4H-SiC:V (P63mc, [V] = 1.3×10²¹ cm⁻³, 2.78% of C sites) (periodic array of neutral dopants, site beside 4 Si (hexagonal), at the undoped r2SCAN lattice, site symmetry m, no spin-orbit coupling) was studied in LAK on r2SCAN geometries (remark: not checked against measurements; another form is close in energy, and other methods may prefer it), where its share of the conduction band edge on V equals 11 % and its spin splitting of the conduction band edge (minority minus majority) equals 0.002 eV.
β-phase Ga₂O₃ (C2/m) doped on Ga sites to V/(V + Ga) = 1.67 at.% (6.3×10²⁰ V atoms/cm³) (periodic array of neutral dopants, site beside 6 O, at the undoped r2SCAN lattice, no spin-orbit coupling) was studied in TASK on r2SCAN geometries (remark: not checked against measurements), where its share of the conduction band edge on V equals 0.3 % and its spin splitting of the conduction band edge (minority minus majority) equals 0.008 eV.